Crystal; Space group; System; Theory; Remark; Enthalpy of formation [eV per atom]
NbSnSi4Ge6; C222; -; GGA-PBE; -; 0.24
GaB2N3; Fmm2; -; r2SCAN+rVV10; -; -0.94
In2AsSb; P4/mmm; -; GGA-PBEsol; -; 0.01
Pb3HfTi2Se9; Cmmm; -; SevenNet-l3i5 (machine-learned potential); -; -0.71
V2Sb2Ga2O9; Pbam; -; PBE+U; -; -2.19
Lu2CoIn3; P6_3/mmc; spins ferromagnetic; GGA-PBE; doubtful: it includes the strain energy of another functional's geometry; -0.21
Cu2GaAlO4; C2/m; -; GGA-PBE; -; -1.69
LuNi5; P6/mmm; -; GGA-PBEsol; -; -0.32